{"formula": "Mo2WSn6", "sg": "C222, #21", "xc": "DFT-PBE", "remark": "doubtful: it includes the strain energy of another functional's geometry", "mixing energy relative to MoSn2 and WSn2 in the P6222 structure [meV atom⁻¹]": -2.799}
{"formula": "MoW2Sn6", "sg": "C222, #21", "xc": "DFT-PBEsol", "remark": "doubtful: it includes the strain energy of another functional's geometry", "mixing energy relative to MoSn2 and WSn2 in the P6222 structure [meV atom⁻¹]": -2.818}